{"formula": "ThCs2BrCl4I", "sg": "I4mm", "xc": "MACE-MPA-0 (machine-learned potential)", "remark": "doubtful: the cell and its end members may not have kept one structure", "Cs2ThBr5I–Cs2ThCl5I mixing energy (I4mm endmembers as reference) [meV atom⁻¹]": -0.754}